## trigonal BaBi2O6 (space group P-31m)
evGW0 from r2SCAN results
smallest direct gap from eigenvalue self-consistent GW0: 3.45 eV
expt.: band gap = 1.93 eV (PbSb2O6 type)

## tetragonal CuGaSnS4 (space group I-4)
HSE06+D3 results
mean atomic volume: 21.0 Å3/atom

## monoclinic CdZn2Se3 (space group Cc)
r2SCAN+rVV10 results
net magnetization: 0.00 μ_B/atom

## tetragonal Pd2AuGa (space group P4/mmm)
r2SCAN+rVV10 results
heat of formation: -0.47 eV/atom

## monoclinic Ta18IrGe11 (space group C2), no spin
r2SCAN meta-GGA results
crystallographic density Dx: 14.22 g/cm3
cohesive energy per atom: 6.78 eV/atom
DOS at the Fermi level: 0.414 per eV per atom

## orthorhombic WPd2 (space group Immm), neutral Pd vacancy defect, Pd-rich
r2SCAN meta-GGA results
ΔEf: 2.45 eV

## monoclinic Sc5SnTe5 (space group C2/m)
r2SCAN meta-GGA results
equilibrium crystal shape (ECS) elongation: 1.07
Wulff shape flatness: 1.12
area fraction of the dominant facet family in the Wulff shape: 37 %
average surface energy γ_avg of the Wulff particle: 0.46 J/m2
5 nm particle formation energy: -1.172 eV/atom
sphericity of the equilibrium crystal shape: 0.83

## Lu3NbO7 (space group C2221)
r2SCAN meta-GGA results
modulus of rigidity (G): 86 GPa
modulus of elasticity in tension: 218 GPa

## Ag2Ga2Al7BS16 (space group C2)
HSE06 hybrid DFT results
mean atomic volume: 21.1 Å3/atom

## ErMoC2 (space group Pnma)
r2SCAN meta-GGA results
remark: 4f moments left out
net magnetization: 0.00 μ_B/atom

## cubic ZnHfF6 (space group Fm-3m), temperature: 300
r2SCAN meta-GGA results
lattice thermal conductivity along the most conductive direction at 300 K (BTE, r2SCAN): 3.75 W/m-K
average lattice thermal conductivity κL at 300 K without isotope scattering (Boltzmann transport equation, r2SCAN): 3.15 W/m-K
four-phonon scattering rate of heat-carrying phonons normalized to their total rate at 300 K (Boltzmann equation, r2SCAN functional): 19.0 %
phonon mean free path at 50% cumulative lattice thermal conductivity at 300 K (BTE, r2SCAN): 9.4 nm
lattice thermal conductivity along the a axis at 300 K from the Boltzmann transport equation with r2SCAN: 2.84 W/m-K
lattice contribution to the thermal conductivity along b at 300 K (Boltzmann transport, r2SCAN meta-GGA): 2.84 W/m-K

## (0 3 1) orthorhombic TbDy2Pd surface (space group Pnma)
r2SCAN meta-GGA results
vacuum work function: 3.34 eV

## orthorhombic Ba2Sc2O5 (space group Ima2)
r2SCAN meta-GGA results
crystallographic density Dx: 5.03 g/cm3
energy relative to the most stable decomposition products: 33 meV atom⁻¹
cohesive energy per atom: 6.33 eV/atom

## trigonal Al2WO6 (space group P-31m)
r2SCAN meta-GGA results
crystallographic density Dx: 6.62 g/cm3
energy relative to the most stable decomposition products: 35 meV atom⁻¹
cohesive energy per atom: 6.41 eV/atom

## orthorhombic BaPdS2 (space group Cmcm)
r2SCAN+rVV10 results
mean atomic volume: 25.3 Å3/atom

## orthorhombic Co3AlSi5 (space group Imm2)
r2SCAN meta-GGA results
heat of formation: -0.38 eV/atom

## cubic Hg8Se7S (space group F-43m)
HSE06 hybrid DFT results
calculated electronic band gap: 0.00 eV

## orthorhombic zinc silicon nitride, element: N
r2SCAN, initial state alone results
mean initial-state N 1s core-level binding energy: 394.21 eV
site-to-site spread (max − min) of N 1s binding energies in the initial-state approximation: 0.12 eV

## hcp Hf (space group P63/mmc), (11-21) surface
r2SCAN meta-GGA results
vacuum work function: 3.40 eV
expt.: Hf (hcp, P63/mmc): work function = 3.9 eV (photoemission)

## monoclinic Cu2In2SeS3 (space group C2)
r2SCAN+rVV10 results
modulus of rigidity (G): 26 GPa
modulus of elasticity in tension: 69 GPa

## W2B3 (space group Cmcm)
r2SCAN meta-GGA results
heat of formation: -0.19 eV/atom

## monoclinic Li2ZnF4 (space group C2/m)
HSE06 hybrid DFT results
calculated electronic band gap: 7.63 eV

## orthorhombic Ac2Ru (space group Pnma)
r2SCAN meta-GGA results
net magnetization: 0.00 μ_B/atom

## orthorhombic La3Pd4P4 (space group Immm)
r2SCAN meta-GGA results
incompressibility: 116 GPa